First-principles data

1. HNMe2 adsorbed on bare Ge(111), with adatoms and rest atoms (2×2), associative (non-dissociative) adsorption at 0.60 nm⁻²: r²SCAN+rVV10 (remark: this method missed its lab check) adsorption energy (negative if bound) -0.80 eV
2. tert-butylacetylene dicobalt hexacarbonyl on bare Rh(111), associative (non-dissociative) adsorption at 1.01 nm⁻²: r²SCAN+rVV10 (remark: this method missed its lab check; partly dissociated, with a bond stretched by over 18%; at best metastable, as a reacted form is lower in r2SCAN+rVV10) adsorption energy (negative if bound) -6.64 eV
3. Ta(NMe2)5 adsorbed on fluorinated bixbyite Y2O3(111), with 3.1 bridging F per nm², associative (non-dissociative) adsorption at 0.52 nm⁻²: rev-vdW-DF2//r²SCAN+rVV10 (remark: not checked against measurements) adsorption energy (negative if bound) -0.95 eV
4. CH3OH(ads) on CO-precovered Ir(111) with a CO areal density of 3.9 × 10^14 cm⁻², 1.03 nm² surface supercell: RPBE//rev-vdW-DF2 (remark: the same calculation in rev-vdW-DF2 missed its lab check on clean surfaces) adsorption energy (negative if bound) 0.24 eV, change in adsorption energy from the clean surface (positive if weaker) 0.28 eV
5. Co(acac)2 adsorbed on Co/Si-terminated CoSi(100) precovered with 6.4 Cl per nm², 1.56 nm² cell, acac: acetylacetonate: optB88-vdW//rev-vdW-DF2 (remark: the same calculation in rev-vdW-DF2 missed its lab check on clean surfaces) adsorption energy (negative if bound) -1.66 eV
6. RuCl4 adsorbed on Ru/Si-terminated CsCl-type RuSi(110) precovered with 4.1 N(CH3)2 per nm², 0.97 nm² cell: optB88-vdW//rev-vdW-DF2 (remark: the same calculation in rev-vdW-DF2 missed its lab check on clean surfaces; the surface itself rearranges; the layer rearranges into a higher form than its reference, and a lower one may exist; an adsorbed state may be short-lived) adsorption energy (negative if bound) -1.85 eV, change in adsorption energy from the clean surface (positive if weaker) 2.42 eV
7. acetylacetone (enol) adsorbed on bare zinc-blende ZnS(110), associative (non-dissociative) adsorption at 0.82 nm⁻²: HSE06-D3//r²SCAN+rVV10 (remark: the same calculation in r2SCAN+rVV10 missed its lab check) adsorption energy (negative if bound) -1.05 eV
8. ScCp2Cl adsorbed on Al/Sc-terminated Al3Sc(111) precovered with 6.9 CH3 per nm², 2.03 nm² surface supercell: rev-vdW-DF2 (remark: this method missed its lab check on clean surfaces) adsorption energy (negative if bound) -0.77 eV
9. atomic Cl adsorbed on Al/Ru-terminated RuAl(110): RPBE//rev-vdW-DF2 (remark: the same calculation in rev-vdW-DF2 missed its lab check) adsorption energy (negative if bound) -3.13 eV, formation energy (against HCl(g) and H2(g)) -0.93 eV
10. CH3OH adsorbed on Ru(10-15) precovered with 1.8 (EtCp) per nm², 1.69 nm² cell: r²SCAN+rVV10//rev-vdW-DF2 (remark: the same calculation in rev-vdW-DF2 missed its lab check on clean surfaces) adsorption energy (negative if bound) -0.90 eV
11. N2/wz-ZnO(10-10) (clean), associative (non-dissociative) adsorption at 0.75 nm⁻²: HSE06-D3//r²SCAN+rVV10 adsorption energy (negative if bound) -0.27 eV
12. BCl3 on an initially clean (100) surface of TiC, associative (non-dissociative) adsorption at 0.82 nm⁻²: vdW-DF2 (remark: the same calculation in r2SCAN+rVV10 missed its lab check) adsorption energy (negative if bound) -1.26 eV
13. SiH2I2 on an a-Al2O3 slab with a surface density of 7.2 F per nm², associative (non-dissociative) adsorption at 0.90 nm⁻²: r²SCAN+rVV10 (remark: not checked against measurements; one small patch, and a learned potential made the glass; the surface is metastable, as it has a lower form) adsorption energy (negative if bound) -0.83 eV
14. Mo(acac)3 adsorbed on Mo(110) precovered with 4.6 CH3 per nm², 1.75 nm² cell, acac: acetylacetonate: rev-vdW-DF2 (remark: this method missed its lab check on clean surfaces) adsorption energy (negative if bound) -3.38 eV, change in adsorption energy from the clean surface (positive if weaker) 3.45 eV
15. NbI5(ads) on NbSi2(10-12) with Si termination and a precoverage of 13.7 Si/nm², 1.53 nm² surface supercell: rev-vdW-DF2 (remark: this method missed its lab check on clean surfaces; the surface itself rearranges; the layer has a lower arrangement that the search missed) adsorption energy (negative if bound) -2.71 eV
16. acetylacetone (enol) adsorbed on GaN(10-10), with one OH on each top Ga and one H on each top N, associative (non-dissociative) adsorption at 1.01 nm⁻²: ωB97M-V//r²SCAN+rVV10 (remark: not checked against measurements) adsorption energy (negative if bound) -0.78 eV